{"formula": "triclinic Zr7N8", "sg": "P-1, #2", "case": "dilute Os solute", "xc": "r²SCAN", "solution energy of Os on the Zr site [eV]": 2.52, "Zr-site substitutional solution enthalpy of Os at solute saturation [eV]": 2.52, "relaxation volume of Os on the Zr site [Å3]": -4.9}